{"compound": "Si substitution for Ru at the coincidence-lattice interface between RuAl(110) and O-terminated α-quartz SiO2(0001)", "system": "one solute per 1.26 nm² of interface, lattice-matched at 10:6 surface cells with a 0° twist, mismatch strain of 1.1% and -1% taken up by SiO2", "method": "DFT (r2SCAN)", "remark": "not checked against measurements; an idealized interface, with no sites tried inside the SiO2; the partner has distorted; may not be fully relaxed; the host has moments that may be an artifact; the interface was relaxed in a higher electronic state; the conductor would break within itself first; the fracture surfaces are metastable; the bare oxygen-rich face may have a lower form", "surface segregation energy of a substitutional solute from bulk RuAl onto the RuAl fracture surface (< 0 when bound) [eV]": -2.83}